According to rev-vdW-DF2, C2H2 adsorbed on Al-terminated Al3Ti(110) (remark: this method missed its lab check) has an adsorption energy (negative if bound) of -2.27 eV and a formation energy (against CH4(g) and H2(g)) of 2.23 eV.

According to r2SCAN+rVV10, polar orthorhombic (Pca21) HfO2 with Si on 6.25% of the cation sites ((111)-oriented film at 0% epitaxial strain, biaxial, one Hf30Si2O64 special quasirandom structure, uniform switching through the Pbcm phase, oxygen ions passing through the cation planes) has a volume per cation site (at the transition state) of 32.65 Å³ and a calculated band gap (at the transition state) of 4.64 eV.